First-principles data

LaO3Y (Ibca) by r²SCAN+SOC => energy separation of the spin-split valence bands 0.00 meV, valence-band linear Rashba/Dresselhaus spin-splitting coefficient 0.00 eV Å, spin splitting of the conduction band 0.00 meV, conduction-band spin-splitting constant α 0.00 eV Å
BeCl3Tl (C2/m) by r²SCAN+SOC => energy separation of the spin-split valence bands 0.00 meV, valence-band linear Rashba/Dresselhaus spin-splitting coefficient 0.00 eV Å, spin splitting of the conduction band 0.00 meV, conduction-band spin-splitting constant α 0.00 eV Å
K5Pa3Te8 (R-3m) by r²SCAN+rVV10 => heat of formation -1.2 eV/atom
La2N5W2 (P4/mmm) by r2SCAN (remark: metallic, and in good metals electrons carry most of the heat) => bulk/shear modulus ratio 1.85, longitudinal wave speed cL 6.14 km/s, shear sound velocity 3.44 km/s, average acoustic velocity 3.83 km/s, Debye characteristic temperature 478 K, minimum lattice thermal conductivity 1.3 W m-1 K-1
W2Co5Ir (Amm2) by r2SCAN => computed Eg^SOC 0.00 eV
AlPd6Sb2 (P-62m) by r2SCAN => real part of the dielectric constant at a wavelength of 633 nm -0.33, imaginary part of the dielectric constant at a wavelength of 633 nm 26
La4NZn2 (C2/m) by r2SCAN => reflectivity at 450 nm 51 %, reflectivity at 550 nm 60 %, reflectivity at 633 nm 63 %, reflectivity at 650 nm 63 %
AuCoTa (Cmcm) by r2SCAN => Fermi-level DOS projected onto Ta 5d orbitals (per eV per Ta atom) 0.49, Fermi-level DOS projected onto Co 3d orbitals (per eV per Co atom) 0.32, Fermi-level DOS projected onto Au 5d orbitals (per eV per Au atom) 0.060
Br4Cu2KTl (I222) by r²SCAN+rVV10 => K-site Vzz 0.89 ×10²¹ V/m², EFG asymmetry (K) 0.96, magnitude of the K quadrupole coupling constant 1.30 MHz, frequency of the uppermost K NQR line 0.742 MHz, Tl-site Vzz -3.55 ×10²¹ V/m², EFG asymmetry (Tl) 0.30
AsCu3F6O2 (C2/m) by r²SCAN+rVV10 => net magnetic moment μ 0.2 Bohr magnetons per atom
Cs2Cu3F12Mn (R-3m) by r²SCAN+U => heat of formation -2.4 eV/atom
AgLa5Si3 (P-62m) by r2SCAN => net magnetic moment μ 0.2 Bohr magnetons per atom
AgBr6Mn2Na (R3) by r²SCAN+U+rVV10 => n-type DOS effective mass 0.23 m₀, Nc at room temperature 2.8e+18 cm⁻³, energy offset of the next same-spin conduction band 0.56 eV, energy of the opposite-spin conduction band minimum above the CBM 0.03 eV, hole mass 3.0 m₀, mh* (DOS) 2.8 m₀
MnRh6Zn5 (Cmmm) by r2SCAN => Fermi-level DOS projected onto Mn 3d orbitals (per eV per Mn atom) 0.60, Fermi-level DOS projected onto Rh 4d orbitals (per eV per Rh atom) 0.78, Fermi-level DOS projected onto Zn 3d orbitals (per eV per Zn atom) 0.022
HgISb (C2/m) by r²SCAN+rVV10 => valence-band separation Ev1 − Ev2 0.64 eV
Br8K5U (I-4) by r²SCAN+U => heat of formation -1.9 eV/atom
BaZn5 (P6/mmm) by r2SCAN => unscreened Drude plasma energy 5.43 eV, lowest principal unscreened plasma frequency 5.02 eV, lowest plasmon excitation energy 10.82 eV, −ε′/ε″ (633 nm) 0.19, solar absorptivity of the opaque material 32 %, visible light transmittance of a 10 nm film 15 %
F11Sn2Sr (Cmmm) by HSE06 => computed minimum direct band gap 4.48 eV, computed Eg^SOC 4.48 eV
LaAmI4 (C2/c) by r²SCAN+rVV10 => atomic volume 38 Å³/atom
CaS3U (Pnma) by r2SCAN => heat of formation -2.0 eV/atom
C17H13N3O (P-1) by r²SCAN+rVV10 => average net Bader charge per C atom 0.22 e, average net Bader charge per H atom 0.11 e, average net Bader charge per O atom -1.16 e, average net Bader charge per N atom -1.30 e
HfScSn4 (Amm2) by r2SCAN => average atomic basin volume of scandium from Bader analysis 12.7 Å3, average atomic basin volume of hafnium from Bader analysis 17.3 Å3, average atomic basin volume of tin from Bader analysis 27.1 Å3
CsO12P3Zr2 (R-3c) by r2SCAN => average net Bader charge per Cs atom 0.91 e, average net Bader charge per Zr atom 2.82 e, average net Bader charge per P atom 3.91 e, average net Bader charge per O atom -1.52 e
HfK2Li2Se4 (C2/m) by r²SCAN shifted to the HSE06 gap => refractive index in the long-wavelength limit 2.34, ε∞ 5.49, n(589 nm) 2.66, long-wavelength Δn 0.182, refractive-index anisotropy at 589 nm 0.486, E_onset (direct absorption, α = 1/μm) 1.93 eV